non-crystalline Ga-Zn oxide of metal composition Ga:Zn = 1:1, Zn atom (bonded to 4 O; 3.85 Å from the defect) at an O vacancy holding two H (charge +2; as one H on metal and a hydroxyl; the missing O was bonded to 2 Ga and 1 Zn; nearest metals Ga at 1.9 Å, Ga at 1.9 Å, Ga at 3.5 Å, Zn at 3.8 Å and Ga at 3.8 Å) by r2SCAN meta-GGA (remark: not checked against measurements; a learned potential made the glass; includes a lasting rearrangement of the glass; without the cell's charged background, about 0.2 eV higher per unit of positive charge; with the core hole its sign may differ) => initial-state Zn 1s binding energy relative to the average for zinc in the defect-free film 0.48 eV, initial-state chemical shift of the Zn 1s XPS binding energy from the same atom's defect-free value -0.01 eV
underdense amorphous InGaZnO4 of density 5.24 g/cm³, Zn atom (neighbours O at 1.86 and 1.97 Å; H at 1.57 Å; nearest metal Ga at 2.99 Å; 1.57 Å from the defect) at an O vacancy with one H 3.7 Å away (charge -1; as H on metal; the missing O was bonded to 1 In and 2 Zn; the metals nearest to the vacant site are In at 1.7 Å, Zn at 1.8 Å, Zn at 1.9 Å, Zn at 2.5 Å and Zn at 3.2 Å) by r2SCAN meta-GGA (remark: not checked against measurements; a learned potential made the glass; metals trap two of the electrons, and in HSE06 such forms are almost never as stable as charge +1; without the cell's charged background, about 0.2 eV higher per unit of positive charge; with the core hole its sign may differ) => initial-state Zn 1s binding energy relative to the average for zinc in the defect-free film 0.93 eV, initial-state chemical shift of the Zn 1s XPS binding energy from the same atom's defect-free value 0.73 eV
non-crystalline Ga-Zn oxide of metal composition Ga:Zn = 1:2, Zn atom (bonded to 4 O; 3.03 Å from the defect) at interstitial H (charge -1; as H on metal; nearest metals Zn at 1.6 Å, Zn at 1.7 Å, Ga at 2.7 Å, Zn at 3.0 Å and Ga at 3.5 Å) by r2SCAN meta-GGA (remark: not checked against measurements; a learned potential made the glass; usually not the lowest form at this charge; includes a lasting rearrangement of the glass; without the cell's charged background, about 0.2 eV higher per unit of positive charge; with the core hole its sign may differ) => initial-state Zn 1s binding energy relative to the average for zinc in the defect-free film -0.22 eV, initial-state chemical shift of the Zn 1s XPS binding energy from the same atom's defect-free value -0.51 eV
non-crystalline In–Ga–Zn oxide with [In]:[Ga]:[Zn] = 1:1:2, Zn atom (bonded to 3 O and 1 H; to 4 O without the defect; 1.87 Å from the defect) at an O vacancy holding two H (charge 0; as two H on metals; the missing O was bonded to 1 Ga and 2 Zn; nearest metals Ga at 1.9 Å, Zn at 1.9 Å, Zn at 2.1 Å, Zn at 3.1 Å and Ga at 3.3 Å) by r2SCAN meta-GGA (remark: not checked against measurements; a learned potential made the glass; with the core hole its sign may differ) => initial-state Zn 1s binding energy relative to the average for zinc in the defect-free film 0.36 eV, initial-state chemical shift of the Zn 1s XPS binding energy from the same atom's defect-free value 0.81 eV
non-crystalline In-Zn oxide of metal composition In:Zn = 1:2, Zn atom (bonded to 5 O; 2.53 Å from the defect) at interstitial H (charge +1; as a hydroxyl; nearest metals Zn at 2.4 Å, Zn at 2.5 Å, Zn at 2.6 Å, Zn at 2.7 Å and In at 2.7 Å) by r2SCAN meta-GGA (remark: not checked against measurements; a learned potential made the glass; without the cell's charged background, about 0.2 eV higher per unit of positive charge; with the core hole its sign may differ) => initial-state Zn 1s binding energy relative to the average for zinc in the defect-free film -0.02 eV, initial-state chemical shift of the Zn 1s XPS binding energy from the same atom's defect-free value 0.14 eV
amorphous In-Zn oxide (In:Zn = 1:3), Zn atom (bonded to 5 O; 3.14 Å from the defect) at an O vacancy holding two H (charge 0; as two H on metals; the missing O was bonded to 1 In and 3 Zn; nearest metals In at 2.0 Å, Zn at 2.1 Å, Zn at 2.1 Å, Zn at 2.3 Å and In at 3.3 Å) by r2SCAN meta-GGA (remark: not checked against measurements; a learned potential made the glass; with the core hole its sign may differ) => initial-state Zn 1s binding energy relative to the average for zinc in the defect-free film -0.13 eV, initial-state chemical shift of the Zn 1s XPS binding energy from the same atom's defect-free value 0.01 eV
non-crystalline Ga-Zn oxide of metal composition Ga:Zn = 1:5, Zn atom (bonded to 4 O; 3.48 Å from the defect) at an O vacancy (charge +2; the missing O was bonded to 1 Ga and 2 Zn; nearest metals Zn at 2.2 Å, Zn at 2.3 Å, Ga at 2.7 Å, Ga at 3.1 Å and Zn at 3.3 Å) by r2SCAN meta-GGA (remark: not checked against measurements; a learned potential made the glass; includes a lasting rearrangement of the glass; without the cell's charged background, about 0.2 eV higher per unit of positive charge; with the core hole its sign may differ) => initial-state Zn 1s binding energy relative to the average for zinc in the defect-free film 0.03 eV, initial-state chemical shift of the Zn 1s XPS binding energy from the same atom's defect-free value -0.06 eV
non-crystalline In-Zn oxide of metal composition In:Zn = 1:5, Zn atom (bonded to 4 O; 2.89 Å from the defect) at two interstitial H from a split H2 (charge 0; as one H on metal and a hydroxyl; the metals nearest to either H are Zn at 1.7 Å, Zn at 1.7 Å, Zn at 2.3 Å, Zn at 2.4 Å and Zn at 2.6 Å) by r2SCAN meta-GGA (remark: not checked against measurements; a learned potential made the glass; with the core hole its sign may differ) => initial-state Zn 1s binding energy relative to the average for zinc in the defect-free film 0.19 eV, initial-state chemical shift of the Zn 1s XPS binding energy from the same atom's defect-free value 0.14 eV